First-principles data

HfTiSi4 (space group Amm2)
functional: GGA-PBEsol
calculated energy band gap: 0.00 eV